DFT results

monoclinic GeSi$_{2}$ in #12 (+1.2% uniaxial strain along [100]) was studied in DFT-PBEsol, where its unit-cell parameter a equals 13.08 Å, its lattice parameter b equals 3.902 Å, its cell length c equals 5.505 Å, its density ρ equals 3.371 g cm⁻³, its mean NN distance equals 2.375 Å and its minimum first-shell distance around Si equals 2.355 Å.

monoclinic ordered Ge$_{0.5}$Si$_{2.5}$N$_{4}$ in #6 (-0.75% biaxial strain in the (001) plane) was studied in DFT-PBE, where its unit-cell parameter a equals 7.657 Å, its lattice parameter b equals 2.933 Å, its cell length c equals 7.759 Å, its density ρ equals 3.558 g cm⁻³, its mean NN distance equals 1.745 Å and its minimum first-shell distance around Si equals 1.724 Å.